DFT results

the pre-reactive complex of MoO2I2 and CH3OH in their gas-phase addition to form MoO(CH3O)(OH)I2 (singlet spin state) was studied in PW6B95-D3(BJ)//ωB97X-D3(BJ) (remark: not checked against measurements), where its enthalpy change from the free reactants at 298 K equals -38.7 kJ mol⁻¹.

Within PBE0-D3(BJ)//ωB97X-D3(BJ), the product complex of the gas-phase protolysis Mo(CH2CHCH2)Cp(CO)2 + N2H4 → Mo(CH2CHCH2)(NH2NH)(CO)2 + CpH (singlet spin state) (remark: not checked against measurements) is found to have an enthalpy change from the free reactants at 298 K of 97.1 kJ mol⁻¹.

the reactant complex of the gas-phase protolysis Ir(C2H4)2Cp + HCl → Ir(C2H4)2Cl + CpH (singlet spin state) was studied in PBE0-D3(BJ)//ωB97X-D3(BJ) (remark: not checked against measurements), where its enthalpy change from the free reactants at 298 K equals -33.8 kJ mol⁻¹.

Within ωB97M-V//ωB97X-D3(BJ), the GeCl3I···AlClI2 product complex formed by gas-phase ligand exchange between GeCl4 and AlI3 (singlet spin state) (remark: not checked against measurements) is found to have an enthalpy change from the free reactants at 298 K of -52.7 kJ mol⁻¹.

the encounter complex in the gas-phase silyl-transfer reaction between InCl3 and SiHCl3 yielding In(SiCl3)Cl2 and HCl (singlet spin state) was studied in PBE0-D3(BJ)//ωB97X-D3(BJ) (remark: not checked against measurements), where its enthalpy change from the free reactants at 298 K equals -30.3 kJ mol⁻¹.

Within PW6B95-D3(BJ)//ωB97X-D3(BJ), the reactant complex of the gas-phase ligand exchange Cu(acac)2 + Zn(C2H5)2 → Cu(C2H5)(acac) + Zn(C2H5)(acac) (doublet; acac: acetylacetonate) (remark: not checked against measurements) is found to have an enthalpy change from the free reactants at 298 K of -64.5 kJ mol⁻¹.

Within ωB97M-V//ωB97X-D3(BJ), the reactant complex of the gas-phase ligand exchange TaF5 + SiH2Cl2 → TaClF4 + SiH2ClF (singlet) (remark: not checked against measurements) is found to have an enthalpy change from the free reactants at 298 K of -32.0 kJ mol⁻¹.

the pre-reaction complex for Mo(CO)5 + Si(NH2)(OSiH3)3 → MoH(NHSi(OSiH3)3)(CO)5 in the gas phase (singlet; second reactant: a molecular model of an amino group on oxide; surface modeled: silicon oxynitride) was studied in PBE0-D3(BJ)//ωB97X-D3(BJ) (remark: not checked against measurements), where its enthalpy change from the free reactants at 298 K equals -122.1 kJ mol⁻¹.

Within PBE0-D3(BJ)//ωB97X-D3(BJ), the reactant complex of the gas-phase ligand exchange MoO2Cl2 + BH3 → MoH(O)2Cl + BH2Cl (singlet) (remark: not checked against measurements) is found to have an enthalpy change from the free reactants at 298 K of -92.6 kJ mol⁻¹.

the reactant complex (RC) for the ligand-exchange reaction AlCl3 + Al(CH3)3 → Al(CH3)Cl2 + Al(CH3)2Cl in the gas phase (singlet spin state) was studied in PBE0-D3(BJ)//ωB97X-D3(BJ) (remark: not checked against measurements), where its enthalpy change from the free reactants at 298 K equals -57.6 kJ mol⁻¹.

Within ωB97M-V//ωB97X-D3(BJ), the reactant complex of the gas-phase oxidative addition Rh(acac)(CO) + HCl → RhH(acac)Cl(CO) (singlet; acac: acetylacetonate) (remark: not checked against measurements) is found to have an enthalpy change from the free reactants at 298 K of -77.2 kJ mol⁻¹.

Within ωB97M-V//ωB97X-D3(BJ), the product complex of the gas-phase ligand exchange Ga(C2H5)3 + Si2H6 → GaH(C2H5)2 + CH3CH2SiH2SiH3 (singlet) (remark: not checked against measurements) is found to have an enthalpy change from the free reactants at 298 K of -37.3 kJ mol⁻¹.

Within ωB97M-V//ωB97X-D3(BJ), the reactant complex of the gas-phase oxidative addition Rh(EtCp)(CO) + NH3 → RhH(EtCp)(NH2)(CO) (singlet) (remark: not checked against measurements) is found to have an enthalpy change from the free reactants at 298 K of -123.1 kJ mol⁻¹.

Within r2SCAN-D4//ωB97X-D3(BJ), the reactant complex of the gas-phase abstraction TiI4 + SiH3 → TiI3 + SiH3I (doublet) (remark: not checked against measurements) is found to have an enthalpy change from the free reactants at 298 K of -2.5 kJ mol⁻¹.

Within PBE0-D3(BJ)//ωB97X-D3(BJ), the reactant complex of the gas-phase reaction Hf(CH3O)3Cp + SiH(NH2)3 → HfH(CH3O)3 + Si(NH2)3(cyclo[CHCHCHCHCH]) (singlet; second reactant: a molecular model of a hydride on nitride; surface modeled: silicon nitride) (remark: not checked against measurements) is found to have an enthalpy change from the free reactants at 298 K of -36.6 kJ mol⁻¹.

Within ωB97M-V//ωB97X-D3(BJ), the reactant complex (RC) for the ligand-exchange reaction RhCl(PF3)2 + Zn(C2H5)2 → Rh(C2H5)(PF3)2 + Zn(C2H5)Cl in the gas phase (singlet spin state) (remark: not checked against measurements) is found to have an enthalpy change from the free reactants at 298 K of -88.2 kJ mol⁻¹.

Within ωB97M-V//ωB97X-D3(BJ), a reaction intermediate for the protolytic cleavage Rh(CH2CHCH2)(CO)2 + HI → RhI(CO)2 + CH3CHCH2 (gas phase) (multiplicity 1, with Rh–C (breaking) and Rh–I (forming) as its only reacting bonds) (remark: not checked against measurements) is found to have an enthalpy change from the free reactants at 298 K of -36.2 kJ mol⁻¹.

the reactant complex of the gas-phase abstraction Ni(tmeda)Cl2 + OH → Ni(CH3N(CH3)CH2CHN(CH3)CH3)Cl2 + H2O (doublet; tmeda: tetramethylethylenediamine) was studied in r2SCAN-D4//ωB97X-D3(BJ) (remark: not checked against measurements; spin-contaminated), where its enthalpy change from the free reactants at 298 K equals -159.8 kJ mol⁻¹.

an intermediate of the gas-phase oxidative addition Rh(acac)(CO) + SiH2Cl2 → Rh(SiH2Cl)(acac)Cl(CO) (singlet, with both the old and the new bonds; acac: acetylacetonate) was studied in PBE0-D3(BJ)//ωB97X-D3(BJ) (remark: not checked against measurements), where its enthalpy change from the free reactants at 298 K equals -93.8 kJ mol⁻¹.

the reactant complex of the gas-phase reaction Zr(N(CH3)2)4 + Si(OH)(NH2)3 → Zr(OSi(NH2)3)(N(CH3)2)3 + HN(CH3)2 (singlet; second reactant: a molecular model of a silanol on nitride; surface modeled: silicon nitride) was studied in PW6B95-D3(BJ)//ωB97X-D3(BJ) (remark: not checked against measurements), where its enthalpy change from the free reactants at 298 K equals -63.3 kJ mol⁻¹.

the reactant complex of the gas-phase abstraction Ni(dmap)2 + OH → Ni(CH3N(CH3)CHCH(CH3)O)(dmap) + H2O (doublet; dmap: 1-dimethylamino-2-propoxide) was studied in r2SCAN-D4//ωB97X-D3(BJ) (remark: not checked against measurements), where its enthalpy change from the free reactants at 298 K equals -186.3 kJ mol⁻¹.

Within PW6B95-D3(BJ)//ωB97X-D3(BJ), the Ta(CH3)Br4···Al(CH3)2Br product complex formed by gas-phase ligand exchange between TaBr5 and Al(CH3)3 (singlet spin state) (remark: not checked against measurements) is found to have an enthalpy change from the free reactants at 298 K of -116.0 kJ mol⁻¹.

the reactant complex of the gas-phase abstraction Rh(cod)Cp + H → Rh(cyclo[CH2CH2CHCHCH2CHCHCH])Cp + H2 (doublet; cod: 1,5-cyclooctadiene) was studied in ωB97M-V//ωB97X-D3(BJ) (remark: not checked against measurements), where its enthalpy change from the free reactants at 298 K equals 1.0 kJ mol⁻¹.

Within r2SCAN-D4//ωB97X-D3(BJ), the reactant complex of the gas-phase oxidative addition Mo(CH2CHCH2)Cp(CO) + Si2H6 → Mo(CH2CHCH2)(SiH3)2Cp(CO) (singlet spin state) (remark: not checked against measurements) is found to have an enthalpy change from the free reactants at 298 K of -129.6 kJ mol⁻¹.

an intermediate of the gas-phase ligand exchange Pt(MeCp)(CH3)3 + AlH3 → PtH(MeCp)(CH3)2 + AlH2(CH3) (on the singlet surface, new bonds made with the old ones still present) was studied in PBE0-D3(BJ)//ωB97X-D3(BJ) (remark: not checked against measurements), where its enthalpy change from the free reactants at 298 K equals -44.3 kJ mol⁻¹.

Within PBE0-D3(BJ)//ωB97X-D3(BJ), the reactant complex of the gas-phase abstraction Ni(EtCp)2 + H → Ni(cyclo[C(CHCH3)CHCHCHCH])(EtCp) + H2 (doublet) (remark: not checked against measurements) is found to have an enthalpy change from the free reactants at 298 K of -74.7 kJ mol⁻¹.

an intermediate formed when HfF4 undergoes gas-phase ligand exchange with AlCl3 to yield HfClF3 and AlCl2F (on the singlet surface, new bonds made with the old ones still present) was studied in r2SCAN-D4//ωB97X-D3(BJ) (remark: not checked against measurements), where its enthalpy change from the free reactants at 298 K equals -133.2 kJ mol⁻¹.

Within PBE0-D3(BJ)//ωB97X-D3(BJ), the reactant complex (RC) for the ligand-exchange reaction TaF5 + Al(CH3)2Cl → TaClF4 + Al(CH3)2F in the gas phase (singlet spin state) (remark: not checked against measurements) is found to have an enthalpy change from the free reactants at 298 K of -92.0 kJ mol⁻¹.

the reactant complex of the gas-phase ligand exchange ScCl3 + SiH2Cl2 → ScHCl2 + SiHCl3 (singlet) was studied in PW6B95-D3(BJ)//ωB97X-D3(BJ) (remark: not checked against measurements), where its enthalpy change from the free reactants at 298 K equals -66.8 kJ mol⁻¹.

Within PW6B95-D3(BJ)//ωB97X-D3(BJ), the product complex of the gas-phase ligand exchange Rh(C2H4)2(acac) + BH3 → RhH(C2H4)2 + BH2OC(CH3)(CHC(CH3)(O)) (singlet; acac: acetylacetonate) (remark: not checked against measurements) is found to have an enthalpy change from the free reactants at 298 K of -120.0 kJ mol⁻¹.

Within r2SCAN-D4//ωB97X-D3(BJ), the prereactive complex in the gas-phase abstraction reaction of H atoms with ScCl3 forming ScCl2 and HCl (doublet state) (remark: not checked against measurements) is found to have an enthalpy change from the free reactants at 298 K of -33.5 kJ mol⁻¹.

Within ωB97M-V//ωB97X-D3(BJ), the product complex of the gas-phase reaction RuCp2 + SiF(OSiH3)3 → RuCpF + Si(OSiH3)3(cyclo[CHCHCHCHCH]) (singlet; second reactant: a molecular model of a fluoride; surface modeled: silica) (remark: not checked against measurements) is found to have an enthalpy change from the free reactants at 298 K of 205.6 kJ mol⁻¹.